DFT results

Within r2SCAN meta-GGA, O at the Σ7 (0001) twist grain boundary in hcp Ru (one solute atom per 1.33 nm²) (remark: this method missed its lab check) is found to have a lowest segregation energy, referenced to an interstitial site in bulk Ru (negative values favour segregation) of -1.23 eV.
Within RPBE, B segregant at the N-terminated Ru(0001)/TiN(111) coincidence interface (one solute atom per 1.01 nm², matched at 16:13 surface cells, rotated by 13.9°, TiN strained by 0.3% and 0.3%) (remark: not checked against measurements; an idealized interface, with no sites tried inside the TiN) is found to have a lowest segregation energy, referenced to an interstitial site in bulk Ru (negative values favour segregation) of -0.72 eV.